wurtzite AlN co-doped with Zn (8.33% of cation sites) and Zr (8.33% of cation sites) (film orientation (0001), -3% biaxial strain, single quasi-random Al40Zn4Zr4N48 supercell, mono-domain) was studied in r2SCAN+rVV10 (remark: not checked against measurements), where its piezoelectric stress constant e33 equals 1.23 C/m2, its piezoelectric stress constant e31 equals -0.84 C/m2, its piezoelectric stress constant e15 equals -0.59 C/m2 and its e31,eff of a substrate-clamped thin film equals -1.22 C/m2.

Within GGA-PBEsol, wurtzite AlN co-doped with Mg (16.7% of cation sites) and Si (16.7% of cation sites) (film orientation (0001), 0% biaxial strain, single quasi-random Al32Mg8Si8N48 supercell, mono-domain) (remark: not checked against measurements) is found to have a piezoelectric stress constant e33 of 1.51 C/m2, a piezoelectric stress constant e31 of -0.61 C/m2, a piezoelectric stress constant e15 of -0.34 C/m2 and an e31,eff of a substrate-clamped thin film of -1.10 C/m2.

Within DFT-LDA, polar orthorhombic (Pca21) Hf0.5Zr0.5O2 with N on 1.56% of the anion sites and F on 1.56% of the anion sites (stress-free, one quasi-random Hf16Zr16O62NF cell, single domain, axis 1 the long one and 3 along the polarization as counted from fluorite) (remark: not checked against measurements) is found to have a piezoelectric stress constant e33 of -1.46 C/m2, a piezoelectric stress constant e31 of -1.18 C/m2, a piezoelectric stress constant e32 of -1.47 C/m2, a piezoelectric stress constant e15 of -0.17 C/m2 and a piezoelectric stress constant e24 of 0.71 C/m2.

Within HSE06 hybrid DFT, polar orthorhombic (Pca21) Hf0.75Zr0.25O2 with Al on 12.5% of the cation sites and compensating vacancies on 3.12% of the O sites (0 GPa, Hf21Zr7Al4O62 quasirandom supercell, single configuration, single domain, 1-axis on the long axis, 3-axis on the polarization vector as defined from cubic fluorite) (remark: not checked against measurements) is found to have a piezoelectric stress constant e33 of -2.64 C/m2, a piezoelectric stress constant e31 of -2.57 C/m2, a piezoelectric stress constant e32 of -1.20 C/m2, a piezoelectric stress constant e15 of -0.11 C/m2 and a piezoelectric stress constant e24 of 0.47 C/m2.

Within DFT-LDA, polar orthorhombic Hf0.5Zr0.5O2 (Pca2₁) with N on 3.12% of anion sites, charge-compensated by vacancies on 1.56% of O sites (single-domain (001) epitaxial film at +2% in-plane biaxial strain, single Hf16Zr16O61N2 SQS, 1 ∥ long axis, 3 ∥ polarization defined relative to the fluorite phase) (remark: not checked against measurements) is found to have a piezoelectric stress constant e33 of -1.79 C/m2, a piezoelectric stress constant e31 of -1.91 C/m2, a piezoelectric stress constant e32 of -1.52 C/m2, a piezoelectric stress constant e15 of -0.36 C/m2 and a piezoelectric stress constant e24 of 0.57 C/m2.

wurtzite AlN with Zn on 8.33% of the cation sites and Ti on 8.33% of the cation sites ((0001) film at +3% biaxial strain, one quasi-random Al40Zn4Ti4N48 cell, single domain) was studied in GGA-PBEsol (remark: not checked against measurements), where its piezoelectric stress constant e33 equals 2.73 C/m2, its piezoelectric stress constant e31 equals -0.46 C/m2, its piezoelectric stress constant e15 equals -0.11 C/m2 and its e31,eff of a substrate-clamped thin film equals -1.87 C/m2.

Within DFT-LDA, wurtzite GaN co-doped with Zn (8.33% of cation sites) and Si (8.33% of cation sites) (film orientation (0001), 0% biaxial strain, single quasi-random Ga40Zn4Si4N48 supercell, mono-domain) (remark: not checked against measurements) is found to have a piezoelectric stress constant e33 of 0.78 C/m2, a piezoelectric stress constant e31 of -0.48 C/m2, a piezoelectric stress constant e15 of -0.31 C/m2 and an e31,eff of a substrate-clamped thin film of -0.68 C/m2.

w-AlN:Y with Y at 8.33% of cation sites (film orientation (0001), -3% biaxial strain, single quasi-random Al44Y4N48 supercell, mono-domain) was studied in r2SCAN+rVV10 (remark: not checked against measurements), where its piezoelectric stress constant e33 equals 1.14 C/m2, its piezoelectric stress constant e31 equals -0.80 C/m2, its piezoelectric stress constant e15 equals -0.60 C/m2 and its e31,eff of a substrate-clamped thin film equals -1.16 C/m2.

Within DFT-LDA, polar orthorhombic (Pca21) HfO2 with Pb on 3.12% of the cation sites and compensating vacancies on 1.56% of the O sites (0 GPa, Hf31PbO63 quasirandom supercell, single configuration, single domain, 1-axis on the long axis, 3-axis on the polarization vector as defined from cubic fluorite) (remark: not checked against measurements) is found to have a piezoelectric stress constant e33 of -1.43 C/m2, a piezoelectric stress constant e31 of -1.29 C/m2, a piezoelectric stress constant e32 of -1.49 C/m2, a piezoelectric stress constant e15 of -0.16 C/m2 and a piezoelectric stress constant e24 of 0.68 C/m2.

Within r2SCAN meta-GGA, polar orthorhombic (Pca21) HfO2 with Sc on 12.5% of the cation sites and compensating vacancies on 3.12% of the O sites ((111) film at -2% biaxial strain, one quasi-random Hf28Sc4O62 cell, single domain, axis 1 the long one and 3 along the polarization as counted from fluorite) (remark: not checked against measurements) is found to have a piezoelectric stress constant e33 of -0.86 C/m2, a piezoelectric stress constant e31 of -0.55 C/m2, a piezoelectric stress constant e32 of -1.22 C/m2, a piezoelectric stress constant e15 of 0.10 C/m2 and a piezoelectric stress constant e24 of 0.62 C/m2.

Within r2SCAN+rVV10, wurtzite AlN with Zn on 8.33% of the cation sites and Si on 8.33% of the cation sites ((0001) film at +3% biaxial strain, one quasi-random Al40Zn4Si4N48 cell, single domain) (remark: not checked against measurements) is found to have a piezoelectric stress constant e33 of 2.03 C/m2, a piezoelectric stress constant e31 of -0.39 C/m2, a piezoelectric stress constant e15 of -0.12 C/m2 and an e31,eff of a substrate-clamped thin film of -1.10 C/m2.

Within HSE06 hybrid DFT, Ge-substituted Pca2₁ Hf0.5Zr0.5O2, 6.25% of cation sites (0 GPa, Hf15Zr15Ge2O64 quasirandom supercell, single configuration, single domain, 1-axis on the long axis, 3-axis on the polarization vector as defined from cubic fluorite) (remark: not checked against measurements) is found to have a piezoelectric stress constant e33 of -1.82 C/m2, a piezoelectric stress constant e31 of -3.01 C/m2, a piezoelectric stress constant e32 of -1.79 C/m2, a piezoelectric stress constant e15 of -0.62 C/m2 and a piezoelectric stress constant e24 of 0.74 C/m2.

Within DFT-LDA, wurtzite GaN with Mg on 16.7% of the cation sites and Hf on 16.7% of the cation sites ((0001) film at -2% biaxial strain, one quasi-random Ga32Mg8Hf8N48 cell, single domain) (remark: not checked against measurements) is found to have a piezoelectric stress constant e33 of 1.12 C/m2, a piezoelectric stress constant e31 of -0.65 C/m2, a piezoelectric stress constant e15 of -0.42 C/m2 and an e31,eff of a substrate-clamped thin film of -1.10 C/m2.

Within r2SCAN+rVV10, w-GaN:La with La at 8.33% of cation sites (film orientation (0001), -3% biaxial strain, single quasi-random Ga44La4N48 supercell, mono-domain) (remark: not checked against measurements) is found to have a piezoelectric stress constant e33 of 0.53 C/m2, a piezoelectric stress constant e31 of -0.73 C/m2, a piezoelectric stress constant e15 of -0.57 C/m2 and an e31,eff of a substrate-clamped thin film of -0.90 C/m2.

Within r2SCAN+rVV10, polar orthorhombic (Pca21) Hf0.5Zr0.5O2 with Lu on 6.25% of the cation sites and compensating vacancies on 1.56% of the O sites (single-domain (111) epitaxial film at +2% in-plane biaxial strain, single Hf15Zr15Lu2O63 SQS, 1 ∥ long axis, 3 ∥ polarization defined relative to the fluorite phase) (remark: not checked against measurements) is found to have a piezoelectric stress constant e33 of -1.22 C/m2, a piezoelectric stress constant e31 of -2.06 C/m2, a piezoelectric stress constant e32 of -1.75 C/m2, a piezoelectric stress constant e15 of -0.30 C/m2 and a piezoelectric stress constant e24 of 0.71 C/m2.

Within DFT-LDA, wurtzite AlN with Sc on 33.3% of the cation sites ((0001) film at 0% biaxial strain, one quasi-random Al32Sc16N48 cell, single domain) (remark: not checked against measurements) is found to have a piezoelectric stress constant e33 of 2.86 C/m2, a piezoelectric stress constant e31 of -0.83 C/m2, a piezoelectric stress constant e15 of -0.26 C/m2 and an e31,eff of a substrate-clamped thin film of -3.01 C/m2.